[DFT-r2SCAN] MnNi4 (space group Immm): nearest neighbours (Ni–Ni) = 2.44 Å, nearest neighbours (Mn–Ni) = 2.52 Å
[DFT-r2SCAN] Ga2HfZr2 (space group P4/mbm): sizes of spin moments (with spin-orbit coupling, Hf) = 0.26 μB, net spin moment (with spin-orbit coupling) = 1.05 μB per formula unit
[r2SCAN+rVV10] C32H28N6NiO4 (space group P-1): energy above hull = 264 meV/atom, cohesive energy = 5.08 eV/atom, density = 1.54 g/cm³
[DFT-r2SCAN] AuPd6Sn (space group C2/m): bulk modulus = 172 GPa
[DFT-r2SCAN] CuPbPr (space group P6_3/mmc): electrons per atom (filled shells, Pr 5d) = 2.1, band centre from the Fermi level (filled shells, Pr 5d) = -2.11 eV, electrons per atom (filled shells, Cu 3d) = 9.8, band centre from the Fermi level (filled shells, Cu 3d) = -3.01 eV, electrons per atom (filled shells, Pb 6s) = 1.5, band centre from the Fermi level (filled shells, Pb 6s) = -9.13 eV
[r2SCAN+rVV10] Cs2NaP2Pb (space group Ibam): calculated band gap = 0.00 eV
[r2SCAN+rVV10] C4H10NO5P (space group P-1): field gradient Vzz (P) = -4.68 ×10²¹ V/m², field gradient's asymmetry (P) = 0.09, field gradient Vzz (N) = -7.42 ×10²¹ V/m², field gradient's asymmetry (N) = 0.44, quadrupole coupling size (N) = 3.67 MHz, highest NQR line (N) = 3.16 MHz
[DFT-r2SCAN] Sr2Ni2Ir (space group Immm): site moments (Ni) = 0.09 μB, site moments (Ir) = 0.09 μB
[DFT-r2SCAN] O6RbRhTe (space group P312): electron density of states mass = 10 m_e, effective density of conduction states at 300 K = 8.1e+20 per cm³, distance to the next conduction band of its spin = 0.07 eV, hole mass = 7.0 m_e, hole density of states mass = 6.2 m_e, effective density of valence states at 300 K = 3.8e+20 per cm³
[DFT-r2SCAN] AuMg4Sc5 (space group P4/mmm): net magnetic moment = 0.03 μB/atom
[DFT-r2SCAN] CaZnZr (space group I4/mmm): nearest neighbours (Zr–Zn) = 2.86 Å, nearest neighbours (Ca–Zn) = 3.16 Å
[DFT-r2SCAN] B2Co2Ta (space group I4/mmm): absorption of a small sphere in water (400 to 700 nm) = 16 μm²/μm³, absorption of a small sphere in water (700 to 1350 nm) = 4.4 μm²/μm³
[r2SCAN+rVV10] BaBr5LiRb2 (space group Cmc2_1): energy above hull = 40 meV/atom, cohesive energy = 3.52 eV/atom, density = 3.79 g/cm³
[DFT-r2SCAN] Mo5Zr (space group C2/m) (remark: metallic, and in good metals electrons carry most of the heat): bulk over shear modulus = 2.30, longitudinal sound speed = 6.12 km/s, transverse sound speed = 3.21 km/s, mean sound speed = 3.59 km/s, Debye temperature = 420 K, minimum lattice thermal conductivity = 1.1 W/(m K)
[DFT-r2SCAN] Mg2HfPt9 (space group P4/mmm) (remark: metallic, and in good metals electrons carry most of the heat): bulk over shear modulus = 2.31, longitudinal sound speed = 4.41 km/s, transverse sound speed = 2.31 km/s, mean sound speed = 2.59 km/s, Debye temperature = 309 K, minimum lattice thermal conductivity = 0.81 W/(m K)
[DFT-r2SCAN] Ag4SbSe (space group P4/mmm): mean Bader charge (Ag) = 0.16 e, mean Bader charge (Sb) = 0.02 e, mean Bader charge (Se) = -0.65 e
[DFT-r2SCAN] AsHLiY (space group P4/nmm): band centre from the valence band top (filled shells, H 1s) = -4.62 eV
[DFT-r2SCAN] TiCoCuIn (space group F-43m): electrons per atom (filled shells, Ti 3d) = 3.0, band centre from the Fermi level (filled shells, Ti 3d) = -2.00 eV, electrons per atom (filled shells, Co 3d) = 7.8, band centre from the Fermi level (filled shells, Co 3d) = -2.44 eV, electrons per atom (filled shells, Cu 3d) = 9.7, band centre from the Fermi level (filled shells, Cu 3d) = -3.71 eV
[DFT-r2SCAN] Au5Pd5Y2 (space group C2/m): field gradient Vzz (Y) = 1.79 ×10²¹ V/m², field gradient's asymmetry (Y) = 0.00
[r2SCAN+rVV10 shifted to the HSE06 gap] MgNpRb2S4 (space group P2/m): refractive index at 589 nm (at 34° from c) = 2.13, refractive index at 589 nm (along b) = 2.25, refractive index at 589 nm (at 17° from a) = 2.31
[DFT-r2SCAN] Rh9Si2Ti3Y3 (space group P-62m): field gradient Vzz (Y) = 4.18 ×10²¹ V/m², field gradient's asymmetry (Y) = 0.06, field gradient Vzz (Ti) = -1.65 ×10²¹ V/m², field gradient's asymmetry (Ti) = 0.80, quadrupole coupling size (Ti) = 9.83 MHz, highest NQR line (Ti) = 1.96 MHz
[r2SCAN+rVV10] GeKSe3Tl (space group C2/m): nearest neighbours (Ge–Se) = 2.31 Å, nearest neighbours (Tl–Se) = 3.06 Å, nearest neighbours (K–Se) = 3.35 Å
[DFT-r2SCAN] GaGe2NaO6 pyroxene: calculated band gap = 3.66 eV
[DFT-r2SCAN] Cu4GePd (space group C2/m): field gradient Vzz (Pd) = 5.43 ×10²¹ V/m², field gradient's asymmetry (Pd) = 0.36, quadrupole coupling size (Pd) = 86.7 MHz, highest NQR line (Pd) = 25.4 MHz, field gradient Vzz (Ge) = 3.08 ×10²¹ V/m², field gradient's asymmetry (Ge) = 0.96